formula; space group; system; functional; remark; result
CaMg6ZnO8; P4/mmm; V_Mg (q = 0) (site 1 of 3), supercell size: 32 atoms, reference: pure elements; r²SCAN; -; formation energy E_f 9.2 eV
Fe6Co; -; (11-20) film, about 10 Å thick ({321} on the underlying cubic axes); PBEsol+DMFT; -; calculated VBM–CBM gap 0.0 eV
RbCoBiCl6; P312; (11-20)-oriented surface, 6.7 Å thick film; SevenNet-0 (machine-learned potential); -; surface energy 0.1 J m⁻²
MgLaYAg; P4mm; (110)-oriented surface, 10.6 Å thick film; HSE; -; calculated VBM–CBM gap 0.0 eV
Hf2N2O; C2/m; -; r²SCAN; -; ΔH_f -2.5 eV/atom
geikielite (magnesium titanate); -; Ir_Ti, 1/8 substitution; MACE-MPA-0 (machine-learned potential); -; substitutional energy 7.9 eV
YNiGa; Pnma; (010)-oriented surface, 6.4 Å thick film; HSE; -; calculated VBM–CBM gap 0.0 eV
In3SbS6; P21/m; (010)-oriented surface, 5.8 Å thick film; GGA-PBEsol; -; electron affinity 5.0 eV
ZrIr2In; I4/mmm; (100)-oriented surface, 8.6 Å thick film; DFT-LDA; doubtful: it includes the strain energy of another functional's geometry; surface energy 2.2 J m⁻²
Cd2ZnSSe2; P3m1; Cd_Zn (q = 0) (next to 1 S and 3 Se), supercell size: 36 atoms, reference: pure elements; HSE; doubtful: it includes the strain energy of another functional's geometry; formation energy E_f 0.2 eV
Sc3Pd2Zn; P4/mmm; (110)-oriented surface, 7.0 Å thick film; r2SCAN+SOC; -; work function 3.7 eV
FrAg2CuS2; C2/m; -; PET-MAD-S 1.6 (machine-learned potential); doubtful: it relaxed to a cell whose proportions differ from the given one's by over 8%; mean atomic volume 31 Å3/atom